Compound	Symmetry	Theory	Formation energy from the elements [eV per atom]
In2GaSn3	Cmmm	DFT-r2SCAN	0.2
Cs7Nb(SO4)6	R-3	DFT-r2SCAN	-2.0
Cu3Ag	C2/m	DFT-r2SCAN	0.1
Mg2Sb	P4/nmm	DFT-r2SCAN	-0.3
Hf2CoIr	Fm-3m	DFT-r2SCAN	-0.7
Fr2TlAuCl6	Fm-3m	r2SCAN+rVV10	-1.4
SrCu2Se2	I4/mmm	DFT-r2SCAN	-1.0
Sr2Pd5Sb2	P4/mmm	DFT-r2SCAN	-0.7
KAg2Cl3	Cmcm	r2SCAN+rVV10	-1.1
MgHf3Co4	R-3m	DFT-r2SCAN	-0.3
La4Ge2Te	I-42d	DFT-r2SCAN	-1.2
MoMn2Pt9	P4/mmm	DFT-r2SCAN	-0.4
CsNaAgH3	P21/m	DFT-r2SCAN	-0.1
La2Cu3ZnGa4	P-4m2	DFT-r2SCAN	-0.5
SeF4	P212121	r2SCAN+rVV10	-1.8
Ba2YZrO6	Fm-3m	DFT-r2SCAN	-3.3